formula; system; theory; remark; result
amorphous SiO2 with 4.1 OH per nm², carrying the product of O-H* + Ru(dmpd)2 → O-Ru(dmpd)* + Hdmpd; H2 adsorbed, 1.45 nm² supercell; transition-state theory on HSE06-D3(BJ)//r²SCAN+rVV10; "not checked against measurements; one patch of a glass that a learned potential made; the precursor's own reaction is doubtful; the slab has a lower form"; "activation energy for molecular desorption from the Arrhenius equation at 250 °C 0.47 eV; log10 of the rate constant for non-dissociative desorption in s⁻¹ at 150 °C 9.9; log10 of the rate constant for non-dissociative desorption in s⁻¹ at 250 °C 10.9; log10 of the rate constant for non-dissociative desorption in s⁻¹ at 350 °C 11.7; log10 of the rate constant for non-dissociative desorption in s⁻¹ at 450 °C 12.2"
a-Si3N4 slab terminated by NH2 (4.3 nm⁻²) and NH (4.3 nm⁻²); "(cyclopentadienyl)tris(dimethylamido)hafnium adsorbed on a full inhibitor layer of CF3COOH (bound by CF3COOH + NH2* → C2O2F3* + NH3; 3.4 per nm²), 1.16 nm² supercell"; transition-state theory on r²SCAN+rVV10; "not checked against measurements; one patch of a glass that a learned potential made; the slab has a lower form; with estimated vibrations"; "activation energy for molecular desorption from the Arrhenius equation at 250 °C 0.73 eV; log10 of the pre-exponential factor for molecular desorption in s⁻¹ at 250 °C 19.1; log10 of the rate constant for non-dissociative desorption in s⁻¹ at 150 °C 10.4; log10 of the rate constant for non-dissociative desorption in s⁻¹ at 250 °C 12.1"
clean W(110); "WCl5 adsorbed on a full inhibitor layer of acetic acid (bound by AcOH → C2H3O2* + ½ H2; 7.4 per nm²), less one molecule per cell,, 1.48 nm² supercell"; transition-state theory on r²SCAN+rVV10; "not checked against measurements; each molecule is taken to wait as the bound ion; the adsorbed precursor is ionized, so this holds only at about one per cell; with estimated vibrations"; "activation energy for molecular desorption from the Arrhenius equation at 400 °C 1.35 eV; log10 of the pre-exponential factor for molecular desorption in s⁻¹ at 400 °C 17.0; log10 of the rate constant for non-dissociative desorption in s⁻¹ at 250 °C 4.0; log10 of the rate constant for non-dissociative desorption in s⁻¹ at 400 °C 6.9; log10 of the rate constant for non-dissociative desorption in s⁻¹ at 550 °C 8.7"
a-Al2O3 with a surface OH coverage of 7.2 per nm²; 1-octanethiol adsorbed, 2.22 nm² supercell; transition-state theory on r²SCAN+rVV10; "not checked against measurements; one patch of a glass that a learned potential made; the slab has a lower form"; "activation energy for molecular desorption from the Arrhenius equation at 250 °C 1.20 eV; log10 of the pre-exponential factor for molecular desorption in s⁻¹ at 250 °C 19.5; log10 of the rate constant for non-dissociative desorption in s⁻¹ at 150 °C 5.2; log10 of the rate constant for non-dissociative desorption in s⁻¹ at 250 °C 7.9; log10 of the rate constant for non-dissociative desorption in s⁻¹ at 350 °C 9.8; log10 of the rate constant for non-dissociative desorption in s⁻¹ at 450 °C 11.1"